First-principles data

At the r²SCAN level, a Zn_Ni center in Zr5NiSb3 (space group P6_3/mcm) (1 in 4) shows a DOS near E_F (about ±0.4 eV) of 0.581 states/eV per atom. According to r2SCAN+D3(BJ), a Si_In center (site 2 of 2) in diindium pentatelluride (space group P1) (1 in 8) has an energy of substitution of 1.8 eV. According to HSE, BeZnTe2(110) (space group I-42d) (10.3 Å film) has a computed electronic band gap of 2.6 eV. According to HSE, a neutral H_i center in Sc3InS (space group Pm-3m) (40-atom cell) has a DOS near E_F (about ±0.4 eV) of 0.449 states/eV per atom. At the r2SCAN+rVV10 level, an Ag_Pb center (site 1 of 2) in Pb3S2Te (space group C2/c) (1 in 18) (remark: doubtful) shows an energy of substitution of 1.2 eV. At the r²SCAN level, a neutral C vacancy (next to 6 V) in V3MnGa2C2 (space group P3m1) (32-atom cell) shows an avg. 1NN radial relaxation around the defect (+ outward, − inward) of -0.027 angstrom and a maximum host-atom displacement Δr_max of 0.044 angstrom. According to GGA-PBEsol, Sc5FeZn4 (space group P4/mmm) has a lowest zone-centre optic mode frequency (negative when imaginary) of 62.14 cm⁻¹. At the r²SCAN level, LaNiCuSi2 (space group P4/nmm) shows a unit-cell edge length a of 4.114 angstrom, a unit-cell parameter c of 9.756 angstrom, a ρ_calc of 6.383 g/cc, a mean NN distance of 2.537 angstrom and a shortest interatomic distance d_min of 2.350 angstrom. According to LAK, a Cd_Si center (site 2 of 2) in 4H-silicon carbide (1 in 16) (remark: doubtful: the moment doesn't fit the electron count, so bands are partly filled on this k-mesh) has a net μ_spin per cell of 0.625 μB and a maximum atom-resolved spin moment of 0.093 μB. According to HSEsol, ZnVO3(010) (space group Cmcm) (5.1 Å film) has a magnetic moment per atom of 0.2 μB/atom. According to HSEsol, a sheet of ordered Hf0.5Zr0.5S1.5Se0.5 (space group C2/m) (1 layer) has a valence band maximum below the vacuum level of 6.7 eV. According to r²SCAN, Sc3Zr2Co2(001) (space group C2/m) (22.3 Å film) has a DOS near E_F (about ±0.2 eV) of 1.148 states/eV per atom.